Crystal  Space group  Theory  Result
PbLu2F8  C2/m  r²SCAN  mean Bader basin volume (Pb) 19.6 Å³; mean Bader basin volume (Lu) 11.1 Å³; mean Bader basin volume (F) 12.6 Å³
Hf3Zn5  Cmcm  r²SCAN  mean Bader basin volume (Hf) 15.6 Å³; mean Bader basin volume (Zn) 17.6 Å³
ordered Hf0.5Zr0.5Co  P4/mmm  r²SCAN  mean Bader basin volume (Hf) 14.5 Å³; mean Bader basin volume (Zr) 14.1 Å³; mean Bader basin volume (Co) 18.2 Å³
MgNiIr4Ga2  P4/mmm  r²SCAN  mean Bader basin volume (Mg) 4.5 Å³; mean Bader basin volume (Ni) 9.5 Å³; mean Bader basin volume (Ir) 18.7 Å³; mean Bader basin volume (Ga) 10.0 Å³
Ba2PdAu3Zn4  P-4m2  r²SCAN  mean Bader basin volume (Ba) 25.6 Å³; mean Bader basin volume (Pd) 23.1 Å³; mean Bader basin volume (Au) 27.8 Å³; mean Bader basin volume (Zn) 16.1 Å³
CsMgAlF6  Imma  r²SCAN  mean Bader basin volume (Cs) 35.1 Å³; mean Bader basin volume (Mg) 4.4 Å³; mean Bader basin volume (Al) 3.0 Å³; mean Bader basin volume (F) 14.1 Å³
Zr5TaN6  C2/m  r²SCAN  mean Bader basin volume (Zr) 11.3 Å³; mean Bader basin volume (Ta) 11.8 Å³; mean Bader basin volume (N) 12.1 Å³
BaGa2Ge2  P-3m1  r²SCAN  mean Bader basin volume (Ba) 27.9 Å³; mean Bader basin volume (Ga) 20.0 Å³; mean Bader basin volume (Ge) 28.2 Å³